Computed values

TiRuCu in #107; r²SCAN; B$_{0}$: 189 GPa
ZrSiSe4 in I41/amd; HSE06; B$_{0}$: 72 GPa
FePdAl$_{2}$ in #123; HSE06; B$_{0}$: 185 GPa
Sc$_{2}$RuCu in #225; r²SCAN; B$_{0}$: 125 GPa